DFT results

Crystal, Symmetry, Case, Method, Remark, Result, experiment
tetragonal ordered AlP0.5As0.5, "P-4m2, no. 115", +1.8% shear strain between [100] and [001], PBE, -, average nearest-neighbor distance 2.412 Å; shortest P–neighbor distance in the first coordination shell 2.395 Å; distance from phosphorus to the furthest atom in its first coordination sphere 2.412 Å, -
Ge2Si3C3Sn2, R3m, -, r2SCAN, -, electronic density of states near the Fermi level (within about 0.2 eV) 0.157 states/eV per atom, -
hexagonal Al9Ca3MnSi5, "P-62m, no. 189", -, PBE, -, cell length a 6.779 Å; lattice constant c 8.228 Å, -
hexagonal AuO2Pb, "P63/mmc, no. 194", -1.6% uniaxial strain along [0001], PBEsol, -, volume per atom 18.3 Å^3/atom, -
Bi2MnFeO6, P4/mmm, -, SevenNet-0 (machine-learned potential), -, volume per atom 12.2 Å^3/atom, -
Bi2FeAlO6, R3, -0.5% uniaxial strain along [0001], PBE, not the ground state, maximum local spin moment 4.134 μB, -
monoclinic Mo2NbW, "P2/m, no. 10", -2% biaxial strain in the (001) plane, PET-OMat-S (machine-learned potential), -, energy relative to the unstrained structure 14.58 meV atom⁻¹; average in-plane stress (tensile positive) -7.271 GPa, -
tetragonal Co2CuNi, "I4/mmm, no. 139", -, MACE-MPA-0 (machine-learned potential), -, volume per atom 11.2 Å^3/atom, -
monoclinic AgBiO2, "C2/c, no. 15", -, revPBE, -, mh* (harmonic average over directions) 0.613 m_0, -
Ba2LaCu2TlO7, Pmm2, "+1% uniaxial strain along [001], other dimensions held", r2SCAN, doubtful, electronic density of states near the Fermi level (within about 0.4 eV) 0.136 states/eV per atom, -
trigonal La2O2Se, "P-3m1, no. 164", +0.5% biaxial strain in the (10-10) plane, PBEsol, -, total (electronic + ionic) dielectric constant 16.5, -
orthorhombic BaO3Ti, "Cmcm, no. 63", at 4 GPa, r2SCAN, -, bulk modulus B 174 GPa, "BaO3Ti (tetragonal, P4mm) at ambient pressure: bulk modulus 177 GPa (polycrystal, 293 K, isotropic average from single-crystal data)"
trigonal GeSi5, "P3m1, no. 156", "+2% uniaxial strain along [0001], other dimensions held", LDA, -, mh* (harmonic average over directions) 0.182 m_0, -
NbSeTe, -, "nanosheet, -1% biaxial strain in its plane", r2SCAN, -, work function Φ 5.26 eV, -
orthorhombic PdPtSiSn, "Pmc21, no. 26", -1% biaxial strain in the (010) plane, PBEsol, -, electronic density of states near the Fermi level (within about 0.2 eV) 0.255 states/eV per atom; energy relative to the unstrained structure 2.025 meV atom⁻¹; average in-plane stress (tensile positive) -1.858 GPa, -
Au4Zn, R-3m, -2.4% biaxial strain in the (0001) plane, PBE, -, cell length a 2.859 Å; lattice constant c 35.98 Å; crystal density 16.69 g/cm3; average nearest-neighbor distance 2.795 Å; shortest Zn–neighbor distance in the first coordination shell 2.752 Å; distance from zinc to the furthest atom in its first coordination sphere 2.859 Å, -